tetragonal AgIn5Te8 (space group P-42m) by r2SCAN+rVV10 => wave-like tunneling fraction of the lattice thermal conductivity at 300 K from r2SCAN with van der Waals corrections 5 %, mean phonon Γ/ω (r2SCAN+vdW, 300 K) 1.7 %, phonon MFP at 50% of cumulative κL at 300 K from the Boltzmann transport equation with r2SCAN 31.8 nm, κL (avg., isotopically pure, 300 K, r2SCAN-BTE) 1.81 W m-1 K-1, four-phonon (4ph) share of scattering among the phonons responsible for heat transport at 300 K from the Peierls–Boltzmann equation in r2SCAN 18 %, lattice contribution to the thermal conductivity at 300 K, maximized over direction (Boltzmann equation, r2SCAN functional) 2.16 W m-1 K-1
orthorhombic Na2CaMgSb2 (space group Pmc21) by r2SCAN+rVV10 => wave-like tunneling fraction of the lattice thermal conductivity at 300 K from r2SCAN with van der Waals corrections 8 %, mean phonon Γ/ω (r2SCAN+vdW, 300 K) 2.2 %, phonon MFP at 50% of cumulative κL at 300 K from the Boltzmann transport equation with r2SCAN 16.9 nm, κL (avg., isotopically pure, 300 K, r2SCAN-BTE) 1.34 W m-1 K-1, four-phonon (4ph) share of scattering among the phonons responsible for heat transport at 300 K from the Peierls–Boltzmann equation in r2SCAN 10 %, lattice contribution to the thermal conductivity at 300 K, maximized over direction (Boltzmann equation, r2SCAN functional) 1.53 W m-1 K-1
tetragonal ThP2S6 (space group P42/m) by r2SCAN+rVV10 => wave-like tunneling fraction of the lattice thermal conductivity at 300 K from r2SCAN with van der Waals corrections 5 %, mean phonon Γ/ω (r2SCAN+vdW, 300 K) 1.9 %, phonon MFP at 50% of cumulative κL at 300 K from the Boltzmann transport equation with r2SCAN 50.5 nm, κL (avg., isotopically pure, 300 K, r2SCAN-BTE) 1.87 W m-1 K-1, four-phonon (4ph) share of scattering among the phonons responsible for heat transport at 300 K from the Peierls–Boltzmann equation in r2SCAN 20 %, lattice contribution to the thermal conductivity at 300 K, maximized over direction (Boltzmann equation, r2SCAN functional) 2.15 W m-1 K-1
K2SnTe5 (space group I4/mcm) by r2SCAN+rVV10 => wave-like tunneling fraction of the lattice thermal conductivity at 300 K from r2SCAN with van der Waals corrections 14 %, mean phonon Γ/ω (r2SCAN+vdW, 300 K) 3.0 %, phonon MFP at 50% of cumulative κL at 300 K from the Boltzmann transport equation with r2SCAN 14.1 nm, κL (avg., isotopically pure, 300 K, r2SCAN-BTE) 0.76 W m-1 K-1, four-phonon (4ph) share of scattering among the phonons responsible for heat transport at 300 K from the Peierls–Boltzmann equation in r2SCAN 12 %, lattice contribution to the thermal conductivity at 300 K, maximized over direction (Boltzmann equation, r2SCAN functional) 1.15 W m-1 K-1